{"formula": "BaLaF5", "sg": "No. 123", "xc": "r²SCAN", "atomic volume [A^3/atom]": 16}
{"formula": "Li6NICl2", "sg": "No. 12", "xc": "HSE", "ΔHf [eV atom⁻¹]": -1.2}
{"formula": "CuSiB6", "sg": "No. 166", "xc": "r²SCAN+rVV10", "ρ [g/cc]": 3.67, "cohesive energy [eV atom⁻¹]": 5.75}
{"formula": "FeCoPt", "sg": "No. 107", "xc": "r²SCAN", "ρ [g/cc]": 13.27, "E_hull (compound itself excluded from the hull) [meV per atom]": 64, "cohesive energy [eV atom⁻¹]": 5.23, "DOS(EF) [per eV per atom]": 0.54}
{"formula": "Mn4FeSb4", "sg": "No. 194", "xc": "r²SCAN", "largest atom-resolved magnetic moment [μ_B]": 3.83, "magnetization [T]": 1.12, "Fermi-level spin polarization magnitude [%]": 7, "energy change from FM to the most stable non-FM ordering [meV per magnetic atom]": 12}
{"formula": "MgCdS2", "sg": "P21/c", "xc": "r²SCAN+rVV10", "magnetic moment per atom [Bohr magnetons per atom]": 0.0}
{"formula": "CaMgMnBi2", "sg": "No. 164", "xc": "HSE", "magnetic moment per atom [Bohr magnetons per atom]": 0.0}
{"formula": "MgVSiO4", "sg": "No. 62", "xc": "r²SCAN", "ΔHf [eV atom⁻¹]": -2.8}